Calculated properties

Calculations on Li3InBr6 in C2/c, no. 15 with r2SCAN+rVV10 yield a volume of 24.6 Å³/atom.
Calculations on molybdenum dichloride dioxide (MoO2Cl2) in C2/m, no. 12 with PBE yield a volume of 24.5 Å³/atom.